Compound	Symmetry	Method	Bulk modulus [GPa]
AlAuZr	No. 216	PET-OMAD-S (machine-learned potential)	131
Ag3NO3S	R3c	MACE-MPA-0 (machine-learned potential)	27
ZnCaLiF₆	No. 149	DFT-PBEsol	64
AuCd5	P-62m	vdW-DF-C09	97
WPO₄	No. 38	PET-OMAD-S (machine-learned potential)	133
CuRhAs	No. 216	vdW-DF3-opt1	157
ZrTiTa10	C2/m	DFT-PBEsol	183
AgSnBi	F-43m	DFT (LDA)	71
GaYSi₂O₇	No. 5	PET-OMAD-S (machine-learned potential)	149
Nb₄Ta₃Zr	No. 123	PET-OMat-S (machine-learned potential)	156
Al₂CuNaSe₄	No. 82	LC-ωPBE	57
ZrSnSe₃Te	No. 156	rVV10	33
BaLa2TiO6	R3	DFT-PBEsol	97
GaIn₂Ag₃Te₆	No. 5	DFT-PBEsol	46
KRbAgRhF6	F-43m	DFT-PBEsol	56
Hf₃SSe₅	No. 156	r²SCAN+rVV10	36